First-principles data

crystal  space group  functional  volume [Å³ per atom]
BeSiAs2  P-6m2  rev-vdW-DF2  18